Simulation summary

Q: What does RPBE give for Au diffusion within the Σ5 symmetric tilt grain boundary with (310) boundary plane and [001] tilt axis in fcc Cu (remark: the same calculation in r2SCAN missed its lab check)?
A: The migration energy of the Au–vacancy pair on Cu sites along [001] is 0.81 eV, the migration energy of the Au–vacancy pair on Cu sites along [1-30] is 0.96 eV, the Em of the Au interstitial/interstitialcy along [001] is 0.94 eV and the Em of the Au interstitial/interstitialcy along [1-30] is 1.10 eV.